BiAs3Se6 (P2_1/m), -1.5% biaxial strain in the (001) plane by r2SCAN meta-GGA → theoretical electronic band gap 0.7 eV
Na7Ag5Sb4O16 (P2) by r2SCAN meta-GGA → theoretical electronic band gap 1.0 eV
NbCu3Al8 (C222), at 12 GPa by TASK → theoretical electronic band gap 0.0 eV
HfFe2Al (Fm-3m), +2% uniaxial strain along [110], other dimensions held by HISS → theoretical electronic band gap 0.0 eV